| formula | space group | case | theory | remark | result |
|---|---|---|---|---|---|
| substitutional Pd at the Ni site 1.4 Å below the Al-terminated NiAl(100) surface | - | - | rev-vdW-DF2 | this method missed its lab check on pure metals | segregation energy (from the like site 4.3 Å deep, negative if this site is favored) -0.02 eV |
| Pt | Fm-3m | substitutional Y on the Pt site at the maximum of the generalized stacking fault energy (GSFE) curve for 1/6[11-2] slip on the (111) plane | DFT-r2SCAN | not checked against measurements | segregation energy (on the site nearest the fault plane, negative if bound) -0.277 eV; change in the fault energy per 1% of sites (estimated for a dilute random solution) -18.8 mJ/m² |
| Ag | Fm-3m | Zr substituting for Ag at the (111) coherent twin boundary | RPBE on rescaled r2SCAN geometries (VASP) | not checked against measurements | segregation energy (on the site nearest the fault plane, negative if bound) 0.023 eV; segregation energy (on the lowest site near the fault, negative if bound) -0.001 eV |